Calculated properties

* Ga6TeSe2S3 [P3m1]: PET-OMat-S+D3(BJ) (machine-learned potential) (remark: without LO-TO splitting) highest Γ-point phonon frequency 328 cm-1